Simulation summary

## zinc-blende GaP (F-43m)
RPBE results
TO phonon at Γ: 336 cm⁻¹
experiment: zone-centre TO phonon 366 cm⁻¹ (table mostly at 300 K)

## lime (CaO)
PET-MAD, harmonic, on a structure that the potential relaxed and DFT didn't results
TO phonon at Γ: 281 cm⁻¹
experiment: zone-centre TO phonon 295 cm⁻¹

## zinc-blende aluminium arsenide
rev-vdW-DF2 results
TO phonon at Γ: 349 cm⁻¹
experiment: zone-centre TO phonon 364 cm⁻¹ (300 K)

## rock-salt ytterbium(II) telluride
r²SCAN+D4 results
TO phonon at Γ: 120 cm⁻¹
experiment: zone-centre TO phonon 98 cm⁻¹ (IR)